crystal  symmetry  system  functional  remark  ionization potential (IP) [eV]
Y2CI2  #164  2D form, 1L  optB86b-vdW  -  5.22
rhombohedral BaBiO3(11-20)  -  12.4 Å thick film  HSEsol  -  5.51
In3Ga2P4Sb(11-20)  #160  8.2 Å thick film  N12-SX  -  5.25
BaLaS2F(100)  #129  6.3 Å thick film  DFT-r2SCAN  -  4.22
Hg2Zn3S2Te3(100)  #44  8.4 Å thick film  DFT-HSE06  -  5.50
Mo2S3Se  Pmc21  sheet, 4 layers  DFT (LDA)  doubtful  5.97
Hf3ZrSe6Te2  #8  2D form, 1L  HISS+SOC  -  5.51
CdZn3S4  Cm  (010) surface, 5.8 Å film  DFT-r2SCAN  -  6.38
MgSbSe2I(100)  #12  13.2 Å thick film  DFT-PBEsol  -  5.40
CeTi2O6(11-20)  #162  7.6 Å thick film  r2SCAN+rVV10  -  7.13
Rb2ReBr6(111)  #225  12.1 Å thick film  HISS  not the ground state  7.17
In3P2As(100)  #5  6.3 Å thick film  r2SCAN+D3(BJ)  -  5.31
SnZnS2  -  2D form  r2SCAN+D3(BJ)-ATM  doubtful  6.14
InAlPAs(010)  #8  4.1 Å thick film  sX-LDA  -  6.03
MgHgS2  Pmc21  (010) surface, 7.0 Å film  TASK  -  6.51
In4GaAsSb4  R3m  (11-20) surface, 4.5 Å film  DFT-r2SCAN  -  5.09
CaPtAs  Pmc21  (110) surface, 11.7 Å film  r2SCAN+rVV10+SOC  -  3.78
Na2ThP2(10-11)  #164  10.1 Å thick film  r2SCAN-L  -  3.48
SrAgP(11-20)  #194  4.4 Å thick film  DFT (LDA)  -  3.49
NdOBr(100)  #129  4.0 Å thick film  DFT-r2SCAN  -  6.20
Cu2GeSe2Te  Imm2  (100) surface, 8.1 Å film  SCAN+rVV10  -  4.95
SrYSe2F  P4/nmm  (100) surface, 8.1 Å film  HISS  -  5.38
Ag6TeO6  R-3  (11-20) surface, 10.3 Å film  HSE03  -  5.59
CaZnAsCl  R-3m  sheet, 2 layers  HSEsol  -  5.30
Al2S2Se  #12  2D form, 2 layers thick  DFT (LDA)  -  6.07
TiSi2C3(11-20)  #156  7.8 Å thick film  DFT-r2SCAN  -  4.67
InGa2AlSe6(001)  #15  13.0 Å thick film  DFT (LDA)  -  5.95
SnSSe  #15  2D form, 1L  r2SCAN+D3(BJ)  -  6.62
Rb2Cd2SSe2(110)  #12  12.2 Å thick film  DFT-PBEsol  -  4.06
ScAgP2Se6  #163  2D form, 2 layers thick  r2SCAN+D3(BJ)-ATM  -  5.91
Cs3CoH6(110)  #225  6.2 Å thick film  DFT-HSE06  -  3.55
AsNbO4  #2  2D form, 1L  HSE06+D3  -  7.27